Computed values

crystal	symmetry	functional	inverse screening radius [Å⁻¹]
B<sub>2</sub>PbSe<sub>4</sub>	P2<sub>1</sub>/c	a fit to the RPA's screening (on r2SCAN's bands)	1.19
cubic K<sub>2</sub>O<sub>3</sub>Sn<sub>2</sub>	-	a fit to the RPA's screening (on r2SCAN's bands)	1.19
tetragonal thallium indium telluride	-	a fit to the RPA's screening (on r2SCAN's bands)	1.16
In6MoO12	R-3	a fit to the RPA's screening (on r2SCAN's bands)	1.39
B<sub>16</sub>PoSe<sub>15</sub>	Cm	a fit to the RPA's screening (on r2SCAN's bands)	1.28
MgO<sub>4</sub>Zn<sub>3</sub>	Cm	a fit to the RPA's screening (on r2SCAN's bands)	1.38
kesterite copper magnesium tin selenide	-	a fit to the RPA's screening (on r2SCAN's bands)	1.17
LiO<sub>2</sub>Ta	P6<sub>3</sub>/mmc	a fit to the RPA's screening (on r2SCAN's bands)	1.43
In<sub>3</sub>S<sub>6</sub>Sc	I4<sub>1</sub>/amd	a fit to the RPA's screening (on r2SCAN's bands)	1.24
Ga<sub>2</sub>Se<sub>3</sub> (gallium sesquiselenide)	P6<sub>1</sub>	a fit to the RPA's screening (on r2SCAN's bands)	1.19
K<sub>2</sub>HfF<sub>6</sub> (potassium hafnium fluoride)	C2/c	a fit to the RPA's screening (on r2SCAN's bands)	1.47
Ag<sub>2</sub>AlGaTe<sub>4</sub>	I-4	a fit to the RPA's screening (on r2SCAN's bands)	1.16
InGeTe3	P-31m	a fit to the RPA's screening (on r2SCAN's bands)	1.14
CdSe<sub>4</sub>TeZn<sub>4</sub>	Imm2	a fit to the RPA's screening (on r2SCAN's bands)	1.20
coesite (SiO2)	C2/c	a fit to the RPA's screening (on r2SCAN's bands)	1.43
Sc6WO12	R-3	a fit to the RPA's screening (on r2SCAN's bands)	1.44
Hg<sub>3</sub>MgTe<sub>4</sub>	I-42m	a fit to the RPA's screening (on r2SCAN's bands)	1.11